Computed values

Ir(100): cyclo[CCH₂CH₂CHCHCHCH₂CH]* → cyclo[CCH₂CH₂CCHCH₂CHCH]* + H* | optB88-vdW//rev-vdW-DF2 (remark: not checked against measurements) | reaction energy with each species adsorbed separately: -0.13 eV
amorphous Ga-Zn oxide (Ga:Zn = 5:1), O atom (bonded to 3 Ga; 2.94 Å from the defect) at an O vacancy with one H 2.2 Å away (charge -1; as H on metal; the missing O was bonded to 2 Ga and 1 Zn; the metals nearest to the vacant site are Ga at 1.4 Å, Ga at 1.6 Å, Zn at 2.4 Å, Ga at 2.7 Å and Zn at 3.1 Å) | LAK on r²SCAN geometries (remark: such values missed their lab check; a learned potential made the glass; metals trap two of the electrons) | ¹⁷O quadrupolar coupling constant C_Q: 5.35 MHz
one Ca atom on free-standing monolayer 1H-WS2 with two neighbouring S vacancies in the upper face, where it lands from below | r²SCAN+rVV10 | net Bader charge of Ca: 1.47 e | Hirshfeld magnetic moment of Ca: 0.00 μ_B | total magnetisation: 0.0 μ_B | shortest calcium–sulfur distance: 2.81 Å | shortest calcium–tungsten distance: 3.04 Å
pristine Co(0001), surface Co atom (bonded to H and 9 Co; level with the adsorbate-free surface's top heavy atom; one of 4 alike) beside the adsorbed product of the step SiH3* → SiH2* + H* (earlier: SiH4 dissociates at its bond to H), θ = 1.19 nm⁻² | r²SCAN ΔSCF on r²SCAN+rVV10 geometries (remark: its lab check passed, but had no case like this; the product may have lower forms; about the mean of a spin-split line) | Co 2p3/2 chemical shift referenced to the substrate's own Co 2p3/2 line: -0.03 eV | Co 2p3/2 BE shift from the substrate line (initial-state part only): -0.04 eV | final-state (screening) contribution to the Co 2p3/2 binding energy shift from the substrate line: 0.01 eV
indium phosphide, substitutional platinum on the indium site (Pt_{In}), M_tot = 3 μ_B at q = 0, M_tot = 2 μ_B at q = -1 | DD-r²SCAN (remark: the spin is unsure; from an extrapolated curve; such barriers missed their lab check, and real ones can be far lower) | classical electron capture barrier at charge 0 from the configuration coordinate diagram: 0.37 eV | hole capture barrier Eb (classical, CCD, initial charge state q = -1): 0.56 eV
acetylacetone (enol) adsorbed on a free monolayer of MoSe2, adsorbed as the whole molecule, 0.66 per square nanometre | r²SCAN+rVV10 (remark: not checked against measurements) | adsorption energy E_ads (negative = exothermic): -0.53 eV
pristine NiAl(110), C atom (bonded to 3 F and C; one of 2 alike) of intact adsorbed hexafluoroacetylacetone (enol), θ = 1.08 nm⁻² | r²SCAN ΔSCF on r²SCAN+rVV10 geometries (remark: not checked against measurements) | core-level C 1s binding-energy shift (relative to C bonded to 3 F and C in gaseous Hhfac, a mean over 2 such atoms, after adding the adsorbate-free surface's work function): -2.52 eV | initial-state part of the C 1s shift (relative to C bonded to 3 F and C in gaseous Hhfac, a mean over 2 such atoms, after adding the adsorbate-free surface's work function): -0.33 eV | final-state (screening) part of the C 1s shift (relative to C bonded to 3 F and C in gaseous Hhfac, a mean over 2 such atoms, after adding the adsorbate-free surface's work function): -2.19 eV
rhodium aluminide in Pm3̄m, randomly distributed substitutional Ni on Rh sites, defect-to-lattice-site ratio 2.8:100, corresponding to 6% of the rhodium positions | DFT-PBEsol | mass density: 8.08 g/cm3 | ΔV/V0 vs. the defect-free crystal with equal site count (uncertainty ≥ 0.5 percentage points): -0.2 %